First-principles data

- MnFeCo<sub>6</sub> (No. 123): PBE atomic volume 11.1 Å³/atom